First-principles data

- LaScO3/SrSnO3 heterojunction, (001) orientation, at the in-plane lattice constant of KTaO3: a dielectric-dependent hybrid+SOC (remark: this method failed a lab check: barrier for electrons) barrier height for electrons going from the first layer to the second layer -2.386 eV
- MgS0.0625Te0.9375/Cd0.75Mg0.25Te on CdTe(001): HSE06+SOC barrier height for electrons going from the first layer to the second layer -0.689 eV, barrier height for holes going from the first layer to the second layer -0.482 eV, calculated energy gap of the first layer 2.813 eV, calculated energy gap of the second layer 1.643 eV
- KSb0.75Ta0.25O3/LaSc0.75Al0.25O3 heterojunction, (001) orientation, at the in-plane lattice constant of LaSc0.75Al0.25O3: a dielectric-dependent hybrid+SOC (remark: this method failed a lab check: barrier for electrons) barrier height for electrons going from the first layer to the second layer 3.965 eV
- InAs/In0.1875Ga0.8125As0.1875Sb0.8125 heterojunction, (001) orientation, at the in-plane lattice constant of GaP0.125Sb0.875: HSE06+SOC barrier height for electrons going from the first layer to the second layer 0.644 eV, barrier height for holes going from the first layer to the second layer -0.568 eV, calculated energy gap of the first layer 0.310 eV, calculated energy gap of the second layer 0.386 eV
- Ga0.5Al0.5As/Ga0.0625Al0.9375As heterojunction, (001) orientation, at the in-plane lattice constant of In0.5Ga0.5P: HSE06+SOC barrier height for electrons going from the first layer to the second layer -0.227 eV, barrier height for holes going from the first layer to the second layer 0.257 eV, calculated energy gap of the first layer 1.953 eV, calculated energy gap of the second layer 1.982 eV
- In0.8125Al0.1875As0.875Sb0.125/AlSb0.5625As0.4375 heterojunction, (001) orientation, at the in-plane lattice constant of InP: HSE06+SOC barrier height for electrons going from the first layer to the second layer 0.847 eV, barrier height for holes going from the first layer to the second layer 0.107 eV, calculated energy gap of the first layer 0.525 eV, calculated energy gap of the second layer 1.480 eV
- GaAs/GaP0.625Sb0.375 on GaAs(001): HSE06+SOC barrier height for electrons going from the first layer to the second layer 0.348 eV, barrier height for holes going from the first layer to the second layer -0.270 eV, calculated energy gap of the first layer 1.304 eV, calculated energy gap of the second layer 1.383 eV
- β-In0.25Al0.75GaO3/β-Ga2O3 heterojunction, (010) orientation, at the in-plane lattice constant of β-Ga2O3: a dielectric-dependent hybrid+SOC barrier height for electrons going from the first layer to the second layer -0.518 eV, calculated energy gap of the first layer 5.541 eV, calculated energy gap of the second layer 5.041 eV
- Ga0.5Al0.5As/Ga0.6875In0.3125P heterojunction, (001) orientation, at the in-plane lattice constant of GaAs: HSE06+SOC barrier height for electrons going from the first layer to the second layer -0.123 eV, barrier height for holes going from the first layer to the second layer 0.127 eV, calculated energy gap of the first layer 1.956 eV, calculated energy gap of the second layer 1.960 eV
- Al0.875Ga0.125As/Al0.5Ga0.5As on GaAs(001): HSE06+SOC barrier height for electrons going from the first layer to the second layer 0.211 eV, barrier height for holes going from the first layer to the second layer -0.220 eV, calculated energy gap of the first layer 1.965 eV, calculated energy gap of the second layer 1.956 eV
- Cd0.375Mg0.625Te/Cd0.8125Mg0.1875Te on CdTe(001): HSE06+SOC barrier height for electrons going from the first layer to the second layer -0.392 eV, barrier height for holes going from the first layer to the second layer -0.271 eV, calculated energy gap of the first layer 2.219 eV, calculated energy gap of the second layer 1.555 eV
- InAs0.5P0.5/InAs0.8125P0.1875 on GaSb(001): HSE06+SOC barrier height for electrons going from the first layer to the second layer -0.138 eV, barrier height for holes going from the first layer to the second layer -0.079 eV, calculated energy gap of the first layer 0.610 eV, calculated energy gap of the second layer 0.393 eV
- Ge/Ge0.875Si0.125 heterojunction, (001) orientation, at the in-plane lattice constant of Ge: HSE06+SOC barrier height for electrons going from the first layer to the second layer 0.016 eV, barrier height for holes going from the first layer to the second layer 0.079 eV, calculated energy gap of the first layer 0.716 eV, calculated energy gap of the second layer 0.811 eV
- InP/In0.625Al0.375As0.75P0.25 heterojunction, (001) orientation, at the in-plane lattice constant of InP: HSE06+SOC barrier height for electrons going from the first layer to the second layer 0.159 eV, barrier height for holes going from the first layer to the second layer -0.174 eV, calculated energy gap of the first layer 1.384 eV, calculated energy gap of the second layer 1.369 eV
- Ge0.96875Si0.03125/Ge0.5Si0.5 heterojunction, (001) orientation, at the in-plane lattice constant of Ge0.5Si0.5: HSE06+SOC barrier height for electrons going from the first layer to the second layer -0.243 eV, barrier height for holes going from the first layer to the second layer 0.493 eV, calculated energy gap of the first layer 0.719 eV, calculated energy gap of the second layer 0.968 eV
- Ge0.46875Si0.53125/Sn0.09375Ge0.90625 heterojunction, (001) orientation, at the in-plane lattice constant of Ge: HSE06+SOC barrier height for electrons going from the first layer to the second layer 0.317 eV, barrier height for holes going from the first layer to the second layer -0.504 eV, calculated energy gap of the first layer 0.646 eV, calculated energy gap of the second layer 0.459 eV
- PbTiO3/Y0.5La0.5ScO3 heterojunction, (001) orientation, at the in-plane lattice constant of Y0.5La0.5ScO3: a dielectric-dependent hybrid+SOC (remark: this method failed a lab check: barrier for electrons) barrier height for electrons going from the first layer to the second layer 2.830 eV
- Mg0.625Hg0.375Te/Cd0.75Zn0.25Te heterojunction, (001) orientation, at the in-plane lattice constant of Cd0.75Zn0.25Te: HSE06+SOC barrier height for electrons going from the first layer to the second layer 0.103 eV, barrier height for holes going from the first layer to the second layer -0.180 eV, calculated energy gap of the first layer 1.452 eV, calculated energy gap of the second layer 1.375 eV
- β-AlGaO3/β-Ga2O3 heterojunction, (010) orientation, at the in-plane lattice constant of β-AlGaO3: a dielectric-dependent hybrid+SOC barrier height for electrons going from the first layer to the second layer -1.153 eV, calculated energy gap of the first layer 6.405 eV, calculated energy gap of the second layer 5.234 eV
- InP0.375As0.625/InP heterojunction, (001) orientation, at the in-plane lattice constant of InP: HSE06+SOC barrier height for electrons going from the first layer to the second layer 0.294 eV, barrier height for holes going from the first layer to the second layer 0.394 eV, calculated energy gap of the first layer 0.697 eV, calculated energy gap of the second layer 1.384 eV
- NaSbO3/Ba0.5Pb0.5Zr0.25Ge0.75O3 heterojunction, (001) orientation, at the in-plane lattice constant of LSAT: a dielectric-dependent hybrid+SOC (remark: this method failed a lab check: barrier for electrons) barrier height for electrons going from the first layer to the second layer 1.381 eV
- CdTe0.5625S0.4375/InSb0.75As0.25 heterojunction, (110) orientation, at the in-plane lattice constant of In0.5Ga0.5Sb: HSE06+SOC (remark: a layer has next to no gap; this method failed a lab check: barrier for electrons) barrier height for electrons going from the first layer to the second layer -0.153 eV
- GaSb0.0625As0.9375/Ga0.875Al0.125As heterojunction, (110) orientation, at the in-plane lattice constant of GaAs: HSE06+SOC barrier height for electrons going from the first layer to the second layer 0.110 eV, barrier height for holes going from the first layer to the second layer 0.184 eV, calculated energy gap of the first layer 1.146 eV, calculated energy gap of the second layer 1.441 eV
- ZnTe0.3125S0.6875/Zn0.3125Mg0.6875S0.875Te0.125 heterojunction, (001) orientation, at the in-plane lattice constant of GaAs: HSE06+SOC barrier height for electrons going from the first layer to the second layer 0.269 eV, barrier height for holes going from the first layer to the second layer 0.888 eV, calculated energy gap of the first layer 2.033 eV, calculated energy gap of the second layer 3.191 eV
- AlP0.4375As0.5625/Ga0.5625In0.4375P heterojunction, (001) orientation, at the in-plane lattice constant of GaAs: HSE06+SOC barrier height for electrons going from the first layer to the second layer 0.279 eV, barrier height for holes going from the first layer to the second layer -0.238 eV, calculated energy gap of the first layer 1.914 eV, calculated energy gap of the second layer 1.955 eV
- Al0.5625In0.4375As/Ga0.1875In0.8125P heterojunction, (001) orientation, at the in-plane lattice constant of Ga0.1875In0.8125P: HSE06+SOC barrier height for electrons going from the first layer to the second layer -0.268 eV, barrier height for holes going from the first layer to the second layer 0.182 eV, calculated energy gap of the first layer 1.613 eV, calculated energy gap of the second layer 1.527 eV
- In0.5625Al0.4375As0.375P0.625/In0.5625Ga0.4375As0.3125P0.6875 heterojunction, (001) orientation, at the in-plane lattice constant of GaAs: HSE06+SOC barrier height for electrons going from the first layer to the second layer -0.336 eV, barrier height for holes going from the first layer to the second layer -0.172 eV, calculated energy gap of the first layer 1.946 eV, calculated energy gap of the second layer 1.438 eV
- InAs/InP0.1875As0.8125 heterojunction, (110) orientation, at the in-plane lattice constant of GaSb: HSE06+SOC barrier height for electrons going from the first layer to the second layer 0.056 eV, barrier height for holes going from the first layer to the second layer 0.051 eV, calculated energy gap of the first layer 0.253 eV, calculated energy gap of the second layer 0.360 eV
- GaAs/Hg0.125Zn0.875S0.6875Se0.3125 heterojunction, (110) orientation, at the in-plane lattice constant of GaAs: HSE06+SOC (remark: this method failed a lab check: barrier for electrons) barrier height for electrons going from the first layer to the second layer -0.191 eV
- Ga0.5625In0.4375P/In0.1875Ga0.8125P0.8125Sb0.1875 heterojunction, (001) orientation, at the in-plane lattice constant of GaAs: HSE06+SOC barrier height for electrons going from the first layer to the second layer 0.100 eV, barrier height for holes going from the first layer to the second layer -0.371 eV, calculated energy gap of the first layer 1.955 eV, calculated energy gap of the second layer 1.684 eV
- In0.125Al0.8125Ga0.0625Sb/Al0.1875Ga0.8125Sb on GaSb(001): HSE06+SOC barrier height for electrons going from the first layer to the second layer -0.292 eV, barrier height for holes going from the first layer to the second layer -0.226 eV, calculated energy gap of the first layer 1.318 eV, calculated energy gap of the second layer 0.800 eV
- In0.3125Al0.6875As0.5625P0.4375/Al0.4375In0.5625P heterojunction, (001) orientation, at the in-plane lattice constant of GaAs: HSE06+SOC barrier height for electrons going from the first layer to the second layer 0.041 eV, barrier height for holes going from the first layer to the second layer 0.212 eV, calculated energy gap of the first layer 1.949 eV, calculated energy gap of the second layer 2.203 eV